DFT results

| Compound | Space group | Case | Method | Result |
|---|---|---|---|---|
| gamma-gallium(II) selenide | - | two-dimensional structure, 4 layers thick | PBE+D3(BJ) | average distance from each atom to its closest neighbor 2.467 Å; separation of the outermost nuclei along the surface normal 28.64 Å; mean layer spacing 7.935 Å |
| WN | P63mc | (10-10) surface, 10.1 Å film | DFT-PBE | average distance from each atom to its closest neighbor 1.997 Å; geometric slab thickness excluding atomic radii 8.766 Å; shortest interatomic distance 1.961 Å |
| MoSnSi(0001) surface | No. 153 | 9.3 Å slab | DFT-PBEsol | average distance from each atom to its closest neighbor 2.557 Å; geometric slab thickness excluding atomic radii 7.663 Å; shortest interatomic distance 2.450 Å |
| NbN | - | (11-20) film, about 9 Å thick, with Hf for the outermost Nb | DFT-PBEsol | average distance from each atom to its closest neighbor 2.152 Å; separation of the outermost nuclei along the surface normal 7.304 Å; nearest-neighbor distance between a substituted site and the rest of the film 2.064 Å |
| Li₃Cl₂I(100) surface | No. 139 | 3.9 Å slab | DFT-PBEsol | average distance from each atom to its closest neighbor 2.446 Å; geometric slab thickness excluding atomic radii 3.168 Å; shortest interatomic distance 2.337 Å |
| InGaAl₂P₄(010) surface | No. 8 | 4.0 Å slab | DFT-PBE | average distance from each atom to its closest neighbor 2.334 Å; geometric slab thickness excluding atomic radii 2.539 Å; shortest interatomic distance 2.302 Å |
| CoNiGeSi(100) surface | No. 4 | 4.5 Å slab | DFT-PBEsol | average distance from each atom to its closest neighbor 2.329 Å; geometric slab thickness excluding atomic radii 3.088 Å; shortest interatomic distance 2.275 Å |
| delta-Al₃Ni₂(101̄0) surface | No. 164 | 10.5 Å slab | DFT-PBE | average distance from each atom to its closest neighbor 2.408 Å; geometric slab thickness excluding atomic radii 9.140 Å; shortest interatomic distance 2.338 Å |
| zinc silicon phosphide(112̄0) surface | No. 156 | 9.5 Å slab | DFT-PBE | average distance from each atom to its closest neighbor 2.240 Å; geometric slab thickness excluding atomic radii 8.391 Å; shortest interatomic distance 2.132 Å |
| MgCdZnO3 | P3m1 | (11-20) surface, 6.7 Å film | DFT-PBE | average distance from each atom to its closest neighbor 1.964 Å; geometric slab thickness excluding atomic radii 5.531 Å; shortest interatomic distance 1.887 Å |
| In₃Ga₂P₃As₂(112̄0) surface | No. 160 | 6.1 Å slab | DFT-PBEsol | average distance from each atom to its closest neighbor 2.469 Å; geometric slab thickness excluding atomic radii 4.856 Å; shortest interatomic distance 2.345 Å |
| Ga₃AsSb₂(112̄0) surface | No. 156 | 6.4 Å slab | DFT-PBE | average distance from each atom to its closest neighbor 2.587 Å; geometric slab thickness excluding atomic radii 4.948 Å; shortest interatomic distance 2.473 Å |